{"compound": "Ni(PF3)3 + CH3CH2I → Ni(C2H5)I(PF3)3 (gas phase, oxidative addition)", "method": "ωB97X-D3(BJ)", "remark": "the path may end in a higher isomer of the product", "distance in the product between the formerly bonded C and I atoms [Å]": 4.51, "MBO of the broken C–I bond in the product": 0.07, "distance between the newly bonded Ni and C atoms in the product [Å]": 1.98, "MBO(Ni–C) for the new bond in the product": 0.88, "distance between the newly bonded Ni and I atoms in the product [Å]": 2.54, "MBO(Ni–I) for the new bond in the product": 0.78}